Simulation summary

Task: estimate the transition-state theory on rev-vdW-DF2//r²SCAN+rVV10 result for the reaction Mo(CO)6 → MoC6O6(NH2)* (in which the surface's Si-N bond parts, with what it took from the surface in brackets) at a full inhibitor layer of 1,2,4-triazole (bound by triazole + NH2* → C2H2N3* + NH3; 3.4 per nm²), less one molecule per cell, on amorphous Si3N4 with 4.3 NH2 and 4.3 NH per nm² (1.16 nm² cell, gas at 10 Pa) (remark: not checked against measurements; its edge-sharing tetrahedra may be unusually reactive; one patch of a glass that a learned potential made; the slab has a lower form; with estimated vibrations).
Answer: log10 of the forward rate constant from the adsorbed state (s⁻¹) at 250 °C -7.5

Task: estimate the transition-state theory on rev-vdW-DF2//r²SCAN+rVV10 result for the reaction PhCOOH → C7H5O2* + H* (by O-H scission, opening one of the surface's Si-O bonds; PhCOOH = benzoic acid) on amorphous SiO2 with 4.1 OH per nm² (1.45 nm² cell, gas at 10 Pa) (remark: this method missed its lab check on sticking probabilities; one patch of a glass that a learned potential made; the slab has a lower form; with estimated vibrations).
Answer: log10 of the forward rate constant from the adsorbed state (s⁻¹) at 250 °C 2.2